Formula	Symmetry	Case	Theory	Lattice constant a [Å]	Lattice constant c [Å]	Mean distance from the doped site to its 3 nearest neighbours [Å]	Change in volume per atom [%]
BaSn3O4	P-62c, no. 190	Li(Sn) defect, 1 of 12 replaced	DFT-r2SCAN	7.672	6.059	1.866	-0.114